Calculated properties

formula, symmetry, case, theory, CBM depth below vacuum [eV], lab value
ZnSe, R3m, "(11-20) facet, 4.0 Å film", HSE06 hybrid DFT, 2.94, ZnSe (F-43m): electron affinity = 4.09 eV (300 K)
Ca2N2S, C2/c, "(010) surface, 3.9 Å film", r2SCAN meta-GGA, 2.84, -